DFT results

compound  functional  remark  ε_s
65.6SiO₂·28.6ZnO·5.8P₂O₅ glass  r²SCAN  a learned potential made the glass  5.18
46.8ZnO·36.3SnO₂·10.5In₂O₃·6.4Al₂O₃ glass  r²SCAN  a learned potential made the glass  14.0
66.4In₂O₃·20.6Al₂O₃·13.1ZnO glass  r²SCAN  a learned potential made the glass  14.8
51.6In₂O₃·38.7SiO₂·9.7Ga₂O₃ glass  r²SCAN  a learned potential made the glass  12.8
72.6SnO₂·19Ga₂O₃·8.3GeO₂ glass  r²SCAN  a learned potential made the glass  13.7
66.7SiO₂·16.7Al₂O₃·16.7Y₂O₃ glass  r²SCAN  a learned potential made the glass  8.17
amorphous Al33Ti30Hf24Y13 oxide  r²SCAN  a learned potential made the glass  16.9
55In₂O₃·24.8WO₃·20.2MgO glass  r²SCAN  a learned potential made the glass  16.5
amorphous Hf75Sr19Al6 oxynitride with 28% N  r²SCAN  a learned potential made the glass  19.9
67.4TiO₂·29SrO·3.6Y₂O₃ glass  r²SCAN  a learned potential made the glass  19.2
38.5In₂O₃·46.2HfO₂·15.4Ga₂O₃ glass  r²SCAN  a learned potential made the glass  15.2
70Al₂O₃·30P₂O₅ glass  r²SCAN  a learned potential made the glass  6.52
34.7Al₂O₃·26.6Y₂O₃·38.7HfO₂ glass  r²SCAN  a learned potential made the glass  14.3
86.5HfO₂·9.4SrO·4.2La₂O₃ glass  r²SCAN  a learned potential made the glass  19.3
amorphous In64Zn24Ga12 oxide  r²SCAN  a learned potential made the glass  16.1
amorphous Ti37Si33Nb30 oxide  r²SCAN  a learned potential made the glass  13.9
Hf₀.₇La₀.₂₃Si₀.₀₇O₀.₈₈₄N₀.₆₆₇ glass  r²SCAN  a learned potential made the glass  22.0
amorphous La35Zr30Si20Hf15 oxide  r²SCAN  a learned potential made the glass  19.7
Si₀.₅₆B₀.₄₄O₀.₉₀₉N₀.₅₈₁ glass  r²SCAN  a learned potential made the glass  4.64
19.1La₂O₃·4.3Al₂O₃·76.5TeO₂ glass  r²SCAN  a learned potential made the glass  17.2
76Al₂O₃·16Lu₂O₃·8Y₂O₃ glass  r²SCAN  a learned potential made the glass  10.7
13Al₂O₃·19.2GeO₂·67.8TeO₂ glass  r²SCAN  a learned potential made the glass  14.1
Si₈₈H₁₂ glass (density 2.144 g/cm³)  r²SCAN  a learned potential made the glass  14.2
42.4Nb₂O₅·27.1La₂O₃·30.5ZrO₂ glass  r²SCAN  a learned potential made the glass  21.4